Calculated properties

Nb_5 cluster on 1L-MoTe<sub>2</sub>, lowest-lying isomer found, unreacted with the support by rev-vdW-DF2 (remark: the same calculation in r2SCAN+rVV10 missed its lab check; the program warned about an electronic state) → binding energy per atom against free atoms (positive if bound) 4.88 eV
single Pt adatom on monolayer h-BN under 3% of biaxial tension by PBEsol (remark: the same calculation in r2SCAN+rVV10 missed its lab check on metal adatoms) → adsorption energy from the free atom (negative if bound) -2.345 eV
wurtzite GaN containing 16.7 at.% indium relative to total cations, film orientation (0001), biaxial strain -2%, one Ga<sub>40</sub>In<sub>8</sub>N<sub>48</sub> SQS, switching path: uniform, via layered hexagonal by PBEsol (remark: not checked against measurements) → switching barrier 611.6 meV per formula unit, energy of the reversed state relative to the start, with the dopants left in place 0.2 meV per formula unit, spontaneous polarization (half the charge switched along c) 137.0 μC/cm²
a-As<sub>2</sub>Se<sub>3</sub>, one N2 molecule, at the minimum-energy site of one simulation cell, centre 2.8 Å from the closest atom of the guest-free glass, closest contact N···As = 3.12 Å by r2SCAN on r2SCAN+rVV10 geometries (remark: not checked against measurements; a learned potential made the glass) → solution energy (from the free gas, negative if bound) 0.16 eV